{"compound": "HfGe5N8", "space_group": "F-43m, #216", "method": "mBEEF", "remark": "doubtful", "hole effective mass mh* harmonically averaged over directions [mₑ]": 0.816}
{"compound": "Sr3Ti2ZrO9", "space_group": "P-3m1", "method": "r2SCAN+rVV10", "hole effective mass mh* harmonically averaged over directions [mₑ]": 1.202}